Q: What does r²SCAN+rVV10 give for an inhibitor layer of (dimethylamino)trimethylsilane (bound by SiMe3(NMe2) + H* → SiC3H9* + C2H7N) on Si0.5Ge0.5(100)-(2×1), with one H on each dimer atom (1.22 nm² cell, 0.8 molecules per nm²) (remark: this layer may not form)?
A: The average Si-Ge bond length to the surface is 2.41 angstrom, the average total Bader charge of the largest chemisorbed fragment of a molecule is 0.32 e and the change in cell dipole moment relative to the uninhibited surface, positive with the positive end outward is 0.24 e Å.